bare Ru(0001) surface, surface Ru atom (bonded to 9 Ru, and to Cl of the adsorbate; level with the adsorbate-free surface's top heavy atom; one of 7 alike) beside the adsorbed product of the step MoOCl4 → MoOCl3* + Cl*, coverage = 0.99/nm2 by r²SCAN on r²SCAN+rVV10 geometries (remark: the product may have lower forms) → Bader charge of Ru (ground state) 0.06 e, Bader charge of Ru (with the core hole, counting its charge) -0.22 e, range of the initial-state Ru 3d5/2 shifts over the like atoms (highest less lowest) 0.10 eV